Formula  Symmetry  System  Functional  Remark  Result
Ga4Al4Se7S  P3m1  neutral Al vacancy (site 2 of 4), 48-atom cell  r2SCAN+D3(BJ)  doubtful: the moment doesn't fit the electron count, so bands are partly filled on this k-mesh  net μ_spin per cell 0.625 μ_B; maximum site-projected spin moment 0.040 μ_B
ordered SrS0.2Se0.8  I4/mmm  Vac_Se^{0} (site 1 of 2), 30-site supercell  N12  -  net μ_spin per cell 0.000 μ_B; maximum site-projected spin moment 0.000 μ_B
Na2LiIrCl6  R3  Cu_i^{0}, 40-site supercell  optB86b-vdW+U  doubtful  net μ_spin per cell 0.001 μ_B; maximum site-projected spin moment 0.000 μ_B
NaSr4B3N6  Im-3m  B_N^{0}, 28-site supercell  r2SCAN+rVV10  -  net μ_spin per cell 2 μ_B; maximum site-projected spin moment 0.496 μ_B
NbBr2I2  Immm  Se_Br, 1 out of 12  rVV10  -  net μ_spin per cell 1 μ_B; maximum site-projected spin moment 0.458 μ_B
MgCd2ZnSe4  P-42m  Vac_Zn^{0}, 32-site supercell  mBEEF  doubtful: the moment doesn't fit the electron count, so bands are partly filled on this k-mesh  net μ_spin per cell 1.884 μ_B; maximum site-projected spin moment 0.213 μ_B
X1-La2SiO5  -  Sr_La (7-fold site), 1 out of 8  r2SCAN+D3(BJ)-ATM  -  net μ_spin per cell 1 μ_B; maximum site-projected spin moment 0.712 μ_B
SiC2N4  Pn-3m  Li substituting for C, 1 in 16  N12  -  net μ_spin per cell 3 μ_B; maximum site-projected spin moment 0.940 μ_B
Sr2TiO3F2  P4/nmm  vanadium substitutional on Ti, 25% V doping  AK13  -  net μ_spin per cell 1 μ_B; maximum site-projected spin moment 1.008 μ_B
Cs5CuO2Te  P4/mmm  Vac_Cu^{0}, 36-site supercell  PBEsol  -  net μ_spin per cell 1 μ_B; maximum site-projected spin moment 0.115 μ_B
Cs2ZrO3  Cmcm  Vac_Cs^{0}, 36-site supercell  vdW-DF2  -  net μ_spin per cell 0.997 μ_B; maximum site-projected spin moment 0.062 μ_B
ordered InSe0.75S0.25  P63mc  As_Se (site 3 of 3), 1 out of 18  B3LYP  doubtful  net μ_spin per cell 1 μ_B
KH2CoPO5  Pmn21  neutral P-on-Co antisite, 40-atom cell  r2SCAN+rVV10  -  net μ_spin per cell 8 μ_B; maximum site-projected spin moment 2.439 μ_B
Sc7CoCl12  R-3  Ti substituting for Sc (next to 5 Cl and 1 Co), 1 in 14  r2SCAN+rVV10  -  net μ_spin per cell 1 μ_B; maximum site-projected spin moment 0.861 μ_B
Al4CO4  Cmc21  Re_Al (site 3 of 3), 1 out of 16  r2SCAN  -  net μ_spin per cell 2 μ_B
Rb2NaScBr6  I4/m  Vac_Br^{0} (4-fold site), 30-site supercell  r2SCAN+rVV10  -  net μ_spin per cell 1 μ_B; maximum site-projected spin moment 0.478 μ_B